{"compound": "GaAl3P4", "space_group": "P-43m", "system": "molybdenum atom occupying an aluminum lattice site, an ordered alloy", "method": "DD-RSH-CAM", "ZPL for capture of a valence-band hole (initial charge state 0) [eV]": 1.37, "lattice relaxation energy for hole capture by the 0 charge state [eV]": 0.23, "average phonon energy for hole capture in charge state 0 [meV]": 39, "lower bound on the electron–phonon coupling strength (Huang–Rhys S) for hole capture at defect charge 0": 5.9, "classical energy barrier for hole capture by multiphonon emission at charge 0 [eV]": 1.41, "peak photon energy emitted if hole capture by the 0 charge state is radiative [eV]": 1.14}
{"compound": "β-Si3N4(0001) functionalized with NH2 at 6.0/nm² and NH at 6.0/nm²", "system": "band of the N-H stretch of weakly hydrogen-bonded NH bonded to two Si (one mode per cell) at the reacting site after the step N-H* + Si(nPr)Cl3 → N-Si(nPr)Cl2* + HCl, 1.5 nm² cell", "method": "GGA-PBEsol", "remark": "such values missed their lab check in r2SCAN+rVV10; the product may have lower forms", "harmonic frequency [cm-1]": 3305}
{"compound": "H-passivated Si(001)-(2×1) with +1.5% biaxial in-plane strain", "system": "reaction PH3(g) + H* → PH2* + H2(g) (exchange with a surface group; the two bonds swap partners) at a surface Si atom, 2.44 nm² cell", "method": "rev-vdW-DF2//r2SCAN+rVV10", "remark": "not checked against measurements", "activation barrier relative to the adsorbed state [eV]": 2.06, "ETS relative to separated reactants [eV]": 1.83, "Eb,rev referenced to the adsorbed products [eV]": 2.18, "energetic span δE, max(Ej − Ei) with state j after state i, desorption included [eV]": 2.06}
{"compound": "otherwise hydrogen-terminated GaN(0001) surface with one substitutional aluminum atom on the nearest same-sublattice top-layer site not bonded to the reaction site", "system": "reaction NH2* + H* → NH3(g) (recombinative desorption) at two neighbouring top atoms (Ga-NH2 and Ga-H), H on three top atoms in four, 1.05 nm² cell", "method": "HSE06-D3(BJ)//r2SCAN+rVV10", "remark": "not checked against measurements; the surface rearranged as it relaxed", "energy change of reaction, final state = separated products [eV]": 2.95, "surface reaction energy excluding product desorption [eV]": 1.10, "E_des of the gaseous product [eV]": 1.85}
{"compound": "gaseous RhHF2⁺", "system": "quartet, cation of: difluorohydridorhodium", "method": "B2GP-PLYP-D3(BJ)//ωB97X-D3(BJ)", "Eel(doublet) − Eel(quartet) [eV]": 0.41}
{"compound": "gaseous AsEt", "system": "name: ethylarsenic", "method": "ωB97M-V//ωB97X-D3(BJ)", "remark": "not checked against measurements", "vertical IE [eV]": 8.43, "vertical electron affinity [eV]": 0.73, "EA_adiab [eV]": 0.80, "vertical detachment energy (VDE) of the anion [eV]": 0.79}
{"compound": "the gas-phase dissociation SiCl2(OMe2) → SiCl2 + Me2O", "method": "r2SCAN-D4//ωB97X-D3(BJ)", "remark": "not checked against measurements", "bond strength (BDE, 0 K) [eV]": 0.67}
{"compound": "the reaction MoO(NH)(OH)* → Mo(NH)(OH)* + O* on Mo/N-terminated β-Mo2N(001)", "method": "harmonic transition-state theory on RPBE//rev-vdW-DF2", "lg(k_fwd/s⁻¹) at 200 °C": 3.5, "lg(k_fwd/s⁻¹) at 300 °C": 5.2, "lg(k_fwd/s⁻¹) at 400 °C": 6.4, "300 °C reverse rate constant per site at unit coverages, log10(k/s⁻¹)": 8.0}
{"compound": "clean NiAl(110) surface after uptake of 13.0 Cl atoms/nm²", "system": "0.92 nm² cell", "method": "rev-vdW-DF2//r2SCAN+rVV10", "remark": "a rebuilt layer, which a real surface needn't reach; r2SCAN+rVV10 missed its lab check on level shifts", "vacuum level relative to the Fermi level [eV]": 6.28, "modification-induced work function change, ΔΦ [eV]": 1.39}
{"compound": "substrate-free ZrO2 film 6 cation layers thick, cut parallel to the (101) plane of the tetragonal P42/nmc crystal", "system": "indexed on a 3.6 × 3.6 × 5.2 Å cell, bare, doped with 2 La for Zr and 1 O vacancy per 45 Å² cell, dopants in the middle layers", "method": "r2SCAN on r2SCAN+rVV10 geometries", "remark": "not checked against measurements; the doped film is only metastable", "La dopant formation energy with hexagonal La2O3 as source and monoclinic ZrO2 as sink [eV per La]": 0.112, "unsigned change in vacuum-level step relative to the undoped film [eV]": 0.49}
{"compound": "BaZn5", "space_group": "Cmcm", "system": "r2SCAN structure, axes c < b < a", "method": "r2SCAN+SOC + Boltzmann transport with a constant mean free path", "remark": "not checked against measurements", "Δρ⊥/ρ0 (orbital, averaged over three axes, Bλ = 100 T·nm) [%]": 3.9, "Δρ⊥/ρ0 (orbital, averaged over three axes, Bλ = 1000 T·nm) [%]": 76, "orbital Δρ∥/ρ0 averaged over three axes at Bℓ = 100 T·nm [%]": 1.3, "orbital Δρ∥/ρ0 averaged over three axes at Bℓ = 1000 T·nm [%]": 20}
{"compound": "adsorbed cyclo-CH(SiI)CHCHCHCH on hexagonal MoSi2(10-11) with Si termination", "method": "rev-vdW-DF2", "nearest surface Si distance from adsorbate I [Å]": 2.82, "nearest surface Mo distance from adsorbate Si [Å]": 2.55, "shortest silicon-silicon bond from adsorbate to surface [Å]": 2.67, "nearest surface Si distance from adsorbate C [Å]": 1.94, "internal I-Si bond length of the adsorbate [Å]": 2.84, "internal Si-C bond length of the adsorbate [Å]": 1.95}
{"compound": "gaseous WOF⁺", "system": "triplet, cation of: fluorooxotungsten", "method": "ωB97X-D3(BJ)", "harmonic frequency ω_1 (of 3 modes, lowest first) [cm-1]": 235, "harmonic frequency ω_2 (of 3 modes, lowest first) [cm-1]": 759, "harmonic frequency ω_3 (of 3 modes, lowest first) [cm-1]": 1157}
{"compound": "extra O atom on the surface of free-standing puckered monolayer SnS", "method": "dielectric-dependent range-separated hybrid r2SCAN", "remark": "an unsure charge correction; such values missed their lab check", "trap level Et − Ev (2+/0) [eV]": 0.50, "trap depth Ec − Et (2+/0) [eV]": 2.58, "vacuum-aligned ε(+2/0) [eV]": -5.17, "trap level Et − Ev (0/2−) [eV]": 2.01, "trap depth Ec − Et (0/2−) [eV]": 1.07, "vacuum-aligned ε(0/-2) [eV]": -3.66}
{"compound": "gaseous SiCl2(NEt2)⁺", "system": "singlet, cation of: dichloro(diethylamido)silicon", "method": "ωB97X-D3(BJ)", "E_ZPE [eV]": 3.969}
{"compound": "gas-phase dissociation InBr3(OMe2)⁺ → InBr3⁺ + Me2O", "method": "ωB97M-V//ωB97X-D3(BJ)", "remark": "not checked against measurements", "dissociation energy D_0 [eV]": 1.74}